formula, space group, method, remark, result
Sc₅Si₆, Cmmm, r²SCAN+rVV10, -, crystal elongation from the Wulff construction 1.09; flatness of the minimum-surface-energy crystal shape 1.036; largest {hkl} Wulff area fraction 42 %; mean surface energy of the equilibrium morphology 1.39 J/m^2; formation energy of a 5-nanometer particle -0.583 eV atom⁻¹; particle sphericity from the Wulff construction 0.92
Hf₂AlGe₃, Amm2, DFT-r2SCAN, -, average volume per atom 18 Å³/atom
HgCd₃S₄, P4̄3m, the Wannier-Mott model (on r²SCAN's masses and permittivity), by the Wannier-Mott model, calculated electron–hole binding energy counted in the optical gap E_opt 0.03 eV
Ti2ZnN, Cmcm, DFT-r2SCAN, -, crystal elongation from the Wulff construction 1.01; flatness of the minimum-surface-energy crystal shape 1.17; largest {hkl} Wulff area fraction 38.2 %; mean surface energy of the equilibrium morphology 1.89 J/m^2; formation energy of a 5-nanometer particle -0.979 eV atom⁻¹; particle sphericity from the Wulff construction 0.90
Na₂Ni₃O₅, P1̄, r²SCAN+U+rVV10, -, formation energy from the elements -1.3 eV atom⁻¹
Ag₂TeS₃, Cc, r²SCAN+rVV10, -, density 5.39 g/cm^3; signed distance to the hull of all other phases (positive above) -5 meV atom⁻¹; energy of cohesion 3.10 eV atom⁻¹
Ho₂HgO₄, C2/m, DFT-r2SCAN, 4f moments left out, total magnetic moment per atom 0.0 Bohr magnetons per atom
MgCd₃S₄, P4̄3m, r²SCAN+rVV10, -, modulus of elasticity in shear 17 GPa; Young's modulus (Y) 47 GPa
Ca₂Ag₁₂Al₅ (0001), R3̄m, the study of adsorption in HSE06 (starting from r²SCAN's structures), -, ΔE_S* (HSE06) -1.912 eV
Mn₅Si (112̄), C2/m, DFT-r2SCAN, -, γ_surf 1.6 J/m^2
Rb₂CdGeTe₄, I4̄2m, "the study of doping limits (r²SCAN, against HSE06's band edges)", -, n-type doping limit below the conduction band minimum 0.06 eV
Au, Fm-3m, r²SCAN+rVV10, -, total magnetic moment per atom 0.0 Bohr magnetons per atom